## silicon (Fd-3m), interstitial K at the Lomer edge dislocation, Burgers vector 1/2⟨110⟩, line along ⟨110⟩, glide plane (001), core structure: 5/7 ring, one defect per 15.4 Å of line
HSE06 on r2SCAN geometries results
remark: the same calculation in r2SCAN missed its lab check; the crystal between the cell's cores is strongly sheared
binding energy to the dislocation (positive if they attract, Fermi level 0.23 eV above the valence band): 3.51 eV
binding energy to the dislocation (positive if they attract, Fermi level 0.93 eV above the valence band): 3.40 eV

## SiC (P63mc), P on Si's site at the Si core of the basal 30° Shockley partial, 4H polytype, Burgers vector 1/3⟨1-100⟩, line along ⟨11-20⟩, glide plane (0001), core structure: glide set, with its core atoms paired along the line, one defect per 12.3 Å of line
r2SCAN results
remark: this method missed its lab check in Si
binding energy to the dislocation (positive if they attract, Fermi level 0.44 eV above the valence band): 0.77 eV
binding energy to the dislocation (positive if they attract, Fermi level 2.44 eV above the valence band): 0.77 eV